Simulation summary

1. TcRh$_{2}$ in #194: DFT (PBEsol) square-wire resistivity ρ (w = 8 nm, T = 300 K) 11.5 μΩ·cm